| crystal | symmetry | case | method | result |
|---|---|---|---|---|
| MoCo2 | Immm | - | PBEsol+DMFT | largest paramagnetic-state d-shell local moment at long times 0.344 μB; largest unscreened (instantaneous) d-shell local moment 1.754 μB; ratio of the quasiparticle effective mass to the band mass 1.585 |
| NiPt3Al8 | Pm-3m | - | PBEsol+DMFT | largest paramagnetic-state d-shell local moment at long times 0.000 μB; largest unscreened (instantaneous) d-shell local moment 0.931 μB; ratio of the quasiparticle effective mass to the band mass 1.014 |
| As2HfRh2Zr | P-4m2 | - | PBEsol+DMFT | largest paramagnetic-state d-shell local moment at long times 0.050 μB; largest unscreened (instantaneous) d-shell local moment 1.188 μB |
| PdPtH6 | R-3 | - | PBEsol+DMFT | largest paramagnetic-state d-shell local moment at long times 0.029 μB; largest unscreened (instantaneous) d-shell local moment 0.813 μB; ratio of the quasiparticle effective mass to the band mass 1.021 |
| HfSiV | P4/nmm | - | PBEsol+DMFT | largest paramagnetic-state d-shell local moment at long times 0.138 μB; largest unscreened (instantaneous) d-shell local moment 1.837 μB |
| AlRuZr | Cmcm | - | PBEsol+DMFT | largest paramagnetic-state d-shell local moment at long times 0.000 μB; largest unscreened (instantaneous) d-shell local moment 1.466 μB; ratio of the quasiparticle effective mass to the band mass 1.048 |
| AlB4Ti | P6/mmm | periodic 1/1 multilayer | PBEsol+DMFT | largest paramagnetic-state d-shell local moment at long times 0.142 μB; largest unscreened (instantaneous) d-shell local moment 1.564 μB; ratio of the quasiparticle effective mass to the band mass 1.141 |
| CuNiCo4 | F-43m | - | PBEsol+DMFT | largest paramagnetic-state d-shell local moment at long times 0.983 μB; largest unscreened (instantaneous) d-shell local moment 1.629 μB; ratio of the quasiparticle effective mass to the band mass 2.836 |
| LuCo2Ge2 | I4/mmm | -3% uniaxial strain along [001] | PBEsol+DMFT | largest paramagnetic-state d-shell local moment at long times 0.230 μB; largest unscreened (instantaneous) d-shell local moment 1.398 μB; ratio of the quasiparticle effective mass to the band mass 1.376 |
| CoAlRuCu | I4/mmm | - | PBEsol+DMFT | largest paramagnetic-state d-shell local moment at long times 0.711 μB; largest unscreened (instantaneous) d-shell local moment 1.586 μB; ratio of the quasiparticle effective mass to the band mass 1.774 |
| AsNV2 | P6_3/mmc | - | PBEsol+DMFT | largest paramagnetic-state d-shell local moment at long times 0.321 μB; largest unscreened (instantaneous) d-shell local moment 1.847 μB; ratio of the quasiparticle effective mass to the band mass 1.383 |
| Mg6NiPd4Pt | I4/mmm | uniaxial strain ε = -1.6% along [001] | PBEsol+DMFT | largest paramagnetic-state d-shell local moment at long times 0.092 μB; largest unscreened (instantaneous) d-shell local moment 0.868 μB; ratio of the quasiparticle effective mass to the band mass 1.093 |